1. wurtzite ZnO (P63mc), Ce on Zn's site, charge +2, no free-carrier scattering, 1e20 defects/cm³, averaged over directions: PBEsol (partly with r2SCAN force constants) + T-matrix and Boltzmann transport (remark: the same calculation in r2SCAN missed its lab check on dopants that give free carriers; the defect's scattering is probably a little low) phonon thermal conductivity at 300 K with mean free paths limited to 20 nm by boundary scattering 7.75 W/mK, phonon thermal conductivity at 300 K with mean free paths limited to 100 nm by boundary scattering 12.3 W/mK, phonon thermal conductivity at 300 K with mean free paths limited to 1000 nm by boundary scattering 16.6 W/mK
2. NiCp2 adsorbed on bare monoclinic ZrO2(-111), adsorbed as the whole molecule, 0.75 per square nanometre: HSE06-D3//r2SCAN+rVV10 (remark: not checked against measurements) E_slab+ads − E_slab − E_ads,free -1.10 eV
3. Ni1 Si2 (Fm-3m), Pd incorporated on the Si sublattice (PdSi): PBEsol on r2SCAN geometries (remark: not checked against measurements; may not be converged with the cell's size) Pd impurity formation energy, referenced to bulk Pd and bulk Si -0.91 eV
4. the gas-phase protolysis Ni(tmeda)Cl2 + CH3CH(CH3)OH → Ni(CH3CH(CH3)O)(tmeda)Cl + HCl, tmeda: tetramethylethylenediamine: collision-limit rate theory on ωB97M-V//ωB97X-D3(BJ) (remark: this method missed its lab check on rates; no saddle was found, and the real rate may be far lower) log10 of an upper limit on the reaction probability per collision at 100 °C in the high-pressure limit -15.3, log10 of an upper limit on the reaction probability per collision at 200 °C in the high-pressure limit -12.6, log10 of an upper limit on the reaction probability per collision at 300 °C in the high-pressure limit -10.8, log10 of an upper limit on the reaction probability per collision at 400 °C in the high-pressure limit -9.5